Calculated properties

[r²SCAN] W on an Al site at the Σ3 (112)[1-10] symmetric tilt grain boundary of L1_2-ordered Al3Sc, substituting on the most open Al site, one solute atom per 1.64 nm² (remark: not checked against measurements): segregation energy E_seg (zero: solute substituting in bulk Al3Sc, negative: bound) = 0.45 eV